Computed values

Calculations on the reaction O-H* + Ru(chd)(CO)3 → O-Ru(CO)3(chd·H)* (Ru(chd)(CO)3 = tricarbonyl(1,3-cyclohexadiene)ruthenium) at a full inhibitor layer of (dimethylamino)trimethylsilane (bound by SiMe3(NMe2) + H* → SiC3H9* + C2H7N; 2.8 per nm²), less one molecule per cell, on amorphous SiO2 with 4.1×10¹⁴ OH/cm² (1.45 nm² cell) with HSE06-D3(BJ)//r²SCAN+rVV10 (remark: not checked against measurements; one patch of a glass that a learned potential made; the slab has a lower form) yield a transition-state energy (relative to the separated reactants) of 1.37 eV, an activation barrier (from the adsorbed state) of 2.10 eV, a shift of the transition-state energy by the inhibitor (inhibited less uninhibited surface, each at its best site) of 1.50 eV and a reaction energy (from the separated reactants to the adsorbed products) of 0.11 eV. With optB88-vdW//r²SCAN+rVV10, we obtain for the reaction HfCp(NMe2)3 → C11H22HfN3* + H* (by C-H scission; HfCp(NMe2)3 = (cyclopentadienyl)tris(dimethylamido)hafnium) at a full inhibitor layer of methanesulfonic acid (bound by MeSO3H → CH3SO3* + ½ H2; 5.7 per nm²) on clean (0001) surface of ruthenium (1.57 nm² cell) (remark: not checked against measurements; a higher saddle may lie on the way; an inhibitor lifts off the surface, over an unknown barrier; includes a rearrangement of the surface; the inhibitors move aside, over an unknown barrier) a transition-state energy (relative to the separated reactants) of 0.17 eV, an activation barrier (from the adsorbed state) of 1.09 eV and a shift of the transition-state energy by the inhibitor (inhibited less uninhibited surface, each at its best site) of 2.35 eV. With optB88-vdW//r²SCAN+rVV10, we obtain for the reaction [C7H5O2]* + Ru(EtCp)2 → EtCp* + [C7H5O2]Ru(EtCp) (Ru(EtCp)2 = bis(ethylcyclopentadienyl)ruthenium) at a full inhibitor layer of benzoic acid (bound by PhCOOH + NH2* → C7H5O2* + NH3; 4.3 per nm²), less one molecule per cell, on a-Si3N4 with 4.3 NH2/nm² and 4.3 NH/nm² (1.16 nm² cell) (remark: not checked against measurements; from a constrained structure, not a true saddle; its edge-sharing tetrahedra may be unusually reactive; one patch of a glass that a learned potential made; the slab has a lower form) a transition-state energy (relative to the separated reactants) of 5.86 eV and an activation barrier (from the adsorbed state) of 6.92 eV.